DFT results

According to optB88-vdW//rev-vdW-DF2, the reaction CHC(CF3)O* → CHC(CF2)O* + F* on Cu(111) (remark: not checked against measurements) has a Δ_rE for separately adsorbed species of 0.75 eV.

According to r2SCAN+rVV10//rev-vdW-DF2, dissociation of adsorbed Ti(C2H5)Cl3 into adsorbed Ti(C2H4)Cl3 and an adsorbed H atom on Al-terminated γ-TiAl(110) (remark: this method puts whole depositions too far uphill; the slab's lower magnetic state isn't used) has a Δ_rE for separately adsorbed species of 0.09 eV.